First-principles data

Pbcn-phase Hf0.75Zr0.25O2 with Ge substituting 3.12% of the cations, stress-free, one quasi-random Hf23Zr8GeO64 cell by DFT (PBEsol) (remark: not checked against measurements) -> total energy relative to the ferroelectric orthorhombic phase (Pca21) 56.7 meV per formula unit